First-principles data

The ligand transfer O* + SiF4 → O-SiF3* + F*, which hands F to a top Hf atom (originally bonded to 6 O) on adsorbate-free m-HfO₂(1̄11) (1.31 nm² cell) was studied in r2SCAN+rVV10 (remark: the saddle covers only a later part of the step), where its Bader charge of the reacting Hf atom at the transition state equals 2.77 e, its Bader charge of the reacting O atom at the transition state equals -1.55 e, its Bader charge of the reacting Si atom at the transition state equals 3.37 e and its Bader charge of the reacting F atom at the transition state equals -0.76 e.